Calculated properties

orthorhombic MgCdTe2 (space group Pmn2_1), at 300 kelvin by r²SCAN+rVV10 => lattice thermal conductivity (κl) along [100] 4.6 W/(m K), lattice contribution to the b-axis thermal conductivity 3.7 W/(m K), lattice thermal conductivity along the c axis 4.4 W/(m K)
triclinic Ca2Co3O8 (space group P-1), at 300 kelvin by r²SCAN+U => lattice thermal conductivity (κl) along [100] 20 W/(m K), lattice contribution to the b-axis thermal conductivity 19 W/(m K), lattice thermal conductivity along the c axis 15 W/(m K)
tetragonal Ag2MnInSe4 (space group I-4), at 300 kelvin by r²SCAN+rVV10 (remark: metallic, and in good metals electrons carry most of the heat; the lattice part leaves out scattering by electrons, so may be too high) => lattice thermal conductivity κL 0.90 W/(m K), kL (no isotope scattering) 0.90 W/(m K), phonon thermal conductivity κph in grains of size 100 nm 0.68 W/(m K), phononic thermal diffusivity 0.59 mm²/s, constant-volume heat capacity 1.53 MJ/(m³ K), anharmonic linewidth/frequency (heat-capacity-weighted, %) 5.4
Ca6Se5S (space group C2/m), at 600 K by r²SCAN+rVV10 => lattice thermal conductivity κL 4.9 W/(m K), kL (no isotope scattering) 5.0 W/(m K), phonon thermal conductivity κph in grains of size 100 nm 3.3 W/(m K), phononic thermal diffusivity 3.0 mm²/s, constant-volume heat capacity 1.62 MJ/(m³ K), anharmonic linewidth/frequency (heat-capacity-weighted, %) 2.2
petedunnite (CaZnSi2O6) (space group C2/c), at 600 kelvin by r²SCAN => lattice thermal conductivity κL 3.1 W/(m K), kL (no isotope scattering) 3.1 W/(m K), phonon thermal conductivity κph in grains of size 100 nm 2.8 W/(m K), phononic thermal diffusivity 0.93 mm²/s, constant-volume heat capacity 3.29 MJ/(m³ K), anharmonic linewidth/frequency (heat-capacity-weighted, %) 4.1
manganese(II) titanate-I, at 300 kelvin by r²SCAN+U => lattice thermal conductivity (κl) along [100] 8.8 W/(m K), lattice contribution to the b-axis thermal conductivity 8.8 W/(m K), lattice thermal conductivity along the c axis 7.5 W/(m K)
CuCdAlS3 (space group Cm), at 300 K by r²SCAN => lattice thermal conductivity (κl) along [100] 4.9 W/(m K), lattice contribution to the b-axis thermal conductivity 6.9 W/(m K), lattice thermal conductivity along the c axis 5.0 W/(m K)
CaTa2O3(PO4)2 (space group C2/c), at 300 K by r²SCAN => lattice thermal conductivity (κl) along [100] 3.7 W/(m K), lattice contribution to the b-axis thermal conductivity 2.1 W/(m K), lattice thermal conductivity along the c axis 3.2 W/(m K)
trigonal ScInIrO6 (space group P-31c), at 300 kelvin by r²SCAN => lattice thermal conductivity (κl) along [100] 10 W/(m K), lattice contribution to the b-axis thermal conductivity 10 W/(m K), lattice thermal conductivity along the c axis 8.1 W/(m K)
orthorhombic Ca3As4 (space group Fdd2), at 300 kelvin by r²SCAN+rVV10 => lattice thermal conductivity (κl) along [100] 2.3 W/(m K), lattice contribution to the b-axis thermal conductivity 2.0 W/(m K), lattice thermal conductivity along the c axis 2.0 W/(m K)
tetragonal YBiV2O8 (space group I-4m2), at 300 kelvin by r²SCAN => lattice thermal conductivity (κl) along [100] 3.0 W/(m K), lattice contribution to the b-axis thermal conductivity 3.0 W/(m K), lattice thermal conductivity along the c axis 4.1 W/(m K)
olivine MgCoSiO4, at 600 kelvin by r²SCAN+U => lattice thermal conductivity κL 3.6 W/(m K), kL (no isotope scattering) 3.7 W/(m K), phonon thermal conductivity κph in grains of size 100 nm 3.2 W/(m K), phononic thermal diffusivity 1.0 mm²/s, constant-volume heat capacity 3.53 MJ/(m³ K), anharmonic linewidth/frequency (heat-capacity-weighted, %) 3.6
rhombohedral CdInSbTe (space group R3m), at 300 kelvin by r²SCAN+rVV10 => lattice thermal conductivity κL 5.3 W/(m K), kL (no isotope scattering) 5.4 W/(m K), phonon thermal conductivity κph in grains of size 100 nm 2.7 W/(m K), phononic thermal diffusivity 4.6 mm²/s, constant-volume heat capacity 1.16 MJ/(m³ K), anharmonic linewidth/frequency (heat-capacity-weighted, %) 1.9
perovskite YMO, at 600 kelvin by r²SCAN+U => lattice thermal conductivity (κl) along [100] 2.7 W/(m K), lattice contribution to the b-axis thermal conductivity 3.7 W/(m K), lattice thermal conductivity along the c axis 3.2 W/(m K)
SrPdTeO6 (space group P312), at 300 K by r²SCAN => lattice thermal conductivity (κl) along [100] 12 W/(m K), lattice contribution to the b-axis thermal conductivity 12 W/(m K), lattice thermal conductivity along the c axis 4.8 W/(m K)
orthorhombic HoAsSe (space group Pnma), at 300 kelvin by r²SCAN (remark: metallic, and in good metals electrons carry most of the heat; the lattice part leaves out scattering by electrons, so may be too high) => lattice thermal conductivity (κl) along [100] 2.6 W/(m K), lattice contribution to the b-axis thermal conductivity 7.9 W/(m K), lattice thermal conductivity along the c axis 6.9 W/(m K)
cubic antiperovskite Sr3BiN, at 300 kelvin by r²SCAN+rVV10 => lattice thermal conductivity κL 3.1 W/(m K), kL (no isotope scattering) 3.1 W/(m K), phonon thermal conductivity κph in grains of size 100 nm 2.6 W/(m K), phononic thermal diffusivity 2.2 mm²/s, constant-volume heat capacity 1.39 MJ/(m³ K), anharmonic linewidth/frequency (heat-capacity-weighted, %) 3.0
SrZrWO6 (space group P-31c), at 300 K by r²SCAN => lattice thermal conductivity (κl) along [100] 3.8 W/(m K), lattice contribution to the b-axis thermal conductivity 3.8 W/(m K), lattice thermal conductivity along the c axis 2.3 W/(m K)
orthorhombic ZrSnSeS3 (space group Pmn2_1), at 300 kelvin by r²SCAN+rVV10 => lattice thermal conductivity (κl) along [100] 4.6 W/(m K), lattice contribution to the b-axis thermal conductivity 3.1 W/(m K), lattice thermal conductivity along the c axis 0.88 W/(m K)
monoclinic In3AsSe3 (space group Cm), at 300 kelvin by r²SCAN+rVV10 => lattice thermal conductivity κL 2.4 W/(m K), kL (no isotope scattering) 2.5 W/(m K), phonon thermal conductivity κph in grains of size 100 nm 1.7 W/(m K), phononic thermal diffusivity 1.8 mm²/s, constant-volume heat capacity 1.36 MJ/(m³ K), anharmonic linewidth/frequency (heat-capacity-weighted, %) 1.9
monoclinic PtSnSe4 (space group C2/m), at 300 kelvin by r²SCAN+rVV10 => lattice thermal conductivity (κl) along [100] 2.6 W/(m K), lattice contribution to the b-axis thermal conductivity 25 W/(m K), lattice thermal conductivity along the c axis 22 W/(m K)
orthorhombic NaGdGeO4 (space group Pnma), at 300 kelvin by r²SCAN => lattice thermal conductivity (κl) along [100] 3.1 W/(m K), lattice contribution to the b-axis thermal conductivity 4.8 W/(m K), lattice thermal conductivity along the c axis 3.6 W/(m K)
perrierite-type Sr4Ti5Si4O22 (space group C2/m), at 300 kelvin by r²SCAN => lattice thermal conductivity κL 4.1 W/(m K), kL (no isotope scattering) 4.1 W/(m K), phonon thermal conductivity κph in grains of size 100 nm 3.2 W/(m K), phononic thermal diffusivity 1.7 mm²/s, constant-volume heat capacity 2.42 MJ/(m³ K), anharmonic linewidth/frequency (heat-capacity-weighted, %) 2.5
Cu4ZrTe4 (space group I-42m), at 300 K by r²SCAN+rVV10 => lattice thermal conductivity (κl) along [100] 3.7 W/(m K), lattice contribution to the b-axis thermal conductivity 3.7 W/(m K), lattice thermal conductivity along the c axis 2.9 W/(m K)
rhombohedral calcium orthotellurate (space group R-3), at 300 kelvin by r²SCAN => lattice thermal conductivity κL 8.9 W/(m K), kL (no isotope scattering) 9.0 W/(m K), phonon thermal conductivity κph in grains of size 100 nm 5.2 W/(m K), phononic thermal diffusivity 3.9 mm²/s, constant-volume heat capacity 2.27 MJ/(m³ K), anharmonic linewidth/frequency (heat-capacity-weighted, %) 1.4
rhombohedral ScInO3 (space group R-3), at 300 kelvin by r²SCAN => lattice thermal conductivity (κl) along [100] 12 W/(m K), lattice contribution to the b-axis thermal conductivity 12 W/(m K), lattice thermal conductivity along the c axis 11 W/(m K)
BaAl4Sb2O12 (space group I4/m), at 600 K by r²SCAN => lattice thermal conductivity κL 4.1 W/(m K), kL (no isotope scattering) 4.1 W/(m K), phonon thermal conductivity κph in grains of size 100 nm 3.2 W/(m K), phononic thermal diffusivity 1.2 mm²/s, constant-volume heat capacity 3.30 MJ/(m³ K), anharmonic linewidth/frequency (heat-capacity-weighted, %) 2.0
trigonal MgBe2As2 (space group P-3m1), at 300 kelvin by r²SCAN => lattice thermal conductivity (κl) along [100] 13 W/(m K), lattice contribution to the b-axis thermal conductivity 13 W/(m K), lattice thermal conductivity along the c axis 8.3 W/(m K)
orthorhombic MnGa2WO8 (space group Cmmm), at 600 kelvin by r²SCAN+U => lattice thermal conductivity (κl) along [100] 4.3 W/(m K), lattice contribution to the b-axis thermal conductivity 2.6 W/(m K), lattice thermal conductivity along the c axis 4.7 W/(m K)
Cr2(PO4)I (space group P21/c), at 600 K by r²SCAN+U => lattice thermal conductivity κL 1.4 W/(m K), kL (no isotope scattering) 1.5 W/(m K), phonon thermal conductivity κph in grains of size 100 nm 1.3 W/(m K), phononic thermal diffusivity 0.60 mm²/s, constant-volume heat capacity 2.40 MJ/(m³ K), anharmonic linewidth/frequency (heat-capacity-weighted, %) 4.3
t-aluminium fluoride, at 300 kelvin by r²SCAN => lattice thermal conductivity κL 4.6 W/(m K), kL (no isotope scattering) 4.6 W/(m K), phonon thermal conductivity κph in grains of size 100 nm 4.1 W/(m K), phononic thermal diffusivity 1.7 mm²/s, constant-volume heat capacity 2.64 MJ/(m³ K), anharmonic linewidth/frequency (heat-capacity-weighted, %) 2.0; vs experimental value: AlF3 (phase not stated): thermal conductivity = 0.31 W/(m K) (cross-plane, 0.194-0.544 um film on sapphire)
rhombohedral Bi2NiPtO6 (space group R3), at 300 kelvin by r²SCAN+U => lattice thermal conductivity κL 4.9 W/(m K), kL (no isotope scattering) 4.9 W/(m K), phonon thermal conductivity κph in grains of size 100 nm 2.9 W/(m K), phononic thermal diffusivity 1.8 mm²/s, constant-volume heat capacity 2.69 MJ/(m³ K), anharmonic linewidth/frequency (heat-capacity-weighted, %) 3.4